Simulation summary

| compound | space group | system | functional | remark | result |
|---|---|---|---|---|---|
| MgZr3Pt2PdAl2 | Cm | - | r2SCAN | - | lattice parameter a 7.196 Å; b 12.41 Å; cell length c 3.654 Å |
| VMo<sub>2</sub>TaS<sub>8</sub> | #25 | neutral vacant sulfur site (Va<sub>S</sub>) (next to 2 Mo and 1 V), relative to the pure elements, supercell of 24 atoms | PET-OMat-S (machine-learned potential) | doubtful: it includes the strain energy of another functional's geometry | formation enthalpy 2.76 eV |
| TiCo<sub>2</sub>NiSi<sub>2</sub> | #11 | (0 1 0) surface plane, slab thickness = 3.6 Å | PBEsol | - | work function φ 4.65 eV |
| InAl<sub>4</sub>Sb<sub>5</sub> | #119 | neutral aluminum self-interstitial (Al<sub>i</sub>), relative to the pure elements, supercell of 30 atoms | HSE06 | doubtful: it includes the strain energy of another functional's geometry | formation enthalpy 2.47 eV |
| SrAgGe3 | I4mm | (100) surface, 9.1 Å film | PBEsol | - | surface energy σ 0.65 J/m² |
| Hf<sub>2</sub>TiSiO<sub>8</sub> | #119 | bismuth incorporated on the titanium sublattice (BiTi), 1-in-4 replacement | MS1 | doubtful: it includes the strain energy of another functional's geometry | ΔE<sub>sub</sub> 8.41 eV |
| Pd<sub>2</sub>NiF<sub>8</sub> | #12 | (1 0 0) surface plane, slab thickness = 8.9 Å | HSE06 | not the ground state; doubtful | theoretical E<sub>g</sub> 0.43 eV |
| KZn4P3 | R-3m | Hg substituting for Zn (4-fold site), 1 in 16 | HSE06 | doubtful: it includes the strain energy of another functional's geometry | ΔE<sub>sub</sub> 0.93 eV |